Simulation summary

With TM, we obtain for a (100) slab of CsNa$_2$TaS$_4$ in I$\bar{4}$2m (7.2 Å film) an electron affinity of 2.9 eV.

Calculations on a (11$\bar{2}$0) slab of HfPt$_2$O$_6$ in P$\bar{3}$1m (10.4 Å film) with vdW-DF3-opt2 yield an electron affinity of 6.3 eV.

With LDA, we obtain for a sheet of 4H-AgI in P63mc (2 layers) an electron affinity of 4.2 eV.

With AM05, we obtain for a (100) slab of Rb$_2$PdH$_4$ in P4$_2$/mnm (5.8 Å film) an electron affinity of 0.7 eV.

With rev-vdW-DF2, we obtain for a 2D slab of Ag$_2$WSe$_4$ an electron affinity of 4.1 eV.

Calculations on the (010) surface of CdZnS2 in Pmc21 (13.8 Å film) with r2SCAN+D3(BJ) yield an electron affinity of 3.9 eV.

With HSE06@PBE, we obtain for the (010) surface of NaMoO3F in P21/m (7.4 Å film) an electron affinity of 4.2 eV.

With HSEsol, we obtain for a (100) slab of ordered NaIn$_{0.5}$Ga$_{0.5}$Se$_2$ in I$\bar{4}$ (6.7 Å film) an electron affinity of 3.9 eV.

With PBEsol, we obtain for a (010) slab of Bi$_2$InS$_4$Cl in C2/m (3.9 Å film) an electron affinity of 4.3 eV.

Calculations on a (010) slab of ordered In$_{0.5}$Ga$_{0.5}$P$_{0.5}$As$_{0.5}$ in Pmm2 (10.2 Å film) with r2SCAN yield an electron affinity of 4.2 eV.

Calculations on a (100) slab of Rb$_2$CdCl$_2$Br$_2$ in I4/mmm (10.4 Å film) with r2SCAN+D4 yield an electron affinity of 2.9 eV.

Calculations on a (100) slab of Zn$_3$Se$_2$Te in I$\bar{4}$m2 (8.2 Å film) with PBEsol yield an electron affinity of 3.7 eV.

With PBEsol, we obtain for a (100) slab of Li$_2$Ba$_2$ThS$_5$ in C2/m (12.0 Å film) an electron affinity of 2.9 eV.

Calculations on a slab model of the (010) surface of KLi$_2$Sb (about 14 Å thick (on the ordered crystal's own axes), with Ag for the outermost Li) with HSE06 yield an electron affinity of 2.3 eV.

Calculations on a (11$\bar{2}$0) slab of LiBaBi in P6$_3$/mmc (9.9 Å film) with vdW-DF-cx yield an electron affinity of 2.2 eV.

With r2SCAN, we obtain for a (100) slab of BaMgBiH in P4/nmm (4.7 Å film) an electron affinity of 1.7 eV.

Calculations on the (11-20) surface of InBiTe2 in R3m (8.8 Å film) with r2SCAN+SOC yield an electron affinity of 4.1 eV.

With LDA, we obtain for a 2D slab of SiP in R3m (4 layers) (remark: doubtful) an electron affinity of 4.9 eV.

Calculations on a (100) slab of KPdH in Cmcm (5.4 Å film) with HSE06 yield an electron affinity of 1.7 eV.

Calculations on a (11$\bar{2}$0) slab of BeZn$_3$Se$_4$ in R3m (7.8 Å film) with PBEsol yield an electron affinity of 3.6 eV.

Calculations on the (001) surface of RbSnCl2I in P21/m (8.2 Å film) with PBEsol+D3(BJ) yield an electron affinity of 3.1 eV.

With LDA, we obtain for a (10-11) film of ZrGe2O6 (about 12 Å thick (on the ordered crystal's own axes), with Se for the outermost O) an electron affinity of 4.0 eV.

Calculations on a (10$\bar{1}$1) slab of hexagonal GeO$_2$ (3.4 Å film) with HISS yield an electron affinity of 5.6 eV.

With PBEsol, we obtain for a (11$\bar{2}$0) slab of SrHOBr in P6$_3$mc (8.3 Å film) an electron affinity of 1.9 eV.

Calculations on a 2D slab of ordered ZrS$_{1.25}$Se$_{0.25}$Te$_{0.5}$ in Pm (2 layers) with HSE06+D3(BJ) (remark: doubtful: this k-mesh is coarse for a metal) yield an electron affinity of 5.0 eV.

Calculations on a (100) slab of NaAg$_2$Cl$_3$ in I4/mmm (3.9 Å film) with MS1 yield an electron affinity of 3.3 eV.

With TASK, we obtain for a (11$\bar{2}$0) slab of RbTlI$_2$ in R3m (9.8 Å film) an electron affinity of 0.5 eV.

With r2SCAN+D3(BJ), we obtain for a sheet of InGaTe2 in P-3m1 (3 layers) (remark: doubtful) an electron affinity of 4.2 eV.

Calculations on a (11$\bar{2}$0) slab of Pb$_4$CdS$_3$Se$_2$ in R3m (8.3 Å film) with HSE06 yield an electron affinity of 3.0 eV.

Calculations on a 2D slab of TiSnS$_3$Se with r2SCAN+rVV10 (remark: doubtful) yield an electron affinity of 5.6 eV.

Calculations on a 2D slab of Sb$_2$SeTe$_2$ in P2$_1$/m (3 layers) with HSE12s yield an electron affinity of 4.4 eV.

Calculations on a 2D slab of Bi$_2$In$_2$Sb$_2$Te$_9$ in Cm (1 layer) with MS1 yield an electron affinity of 4.8 eV.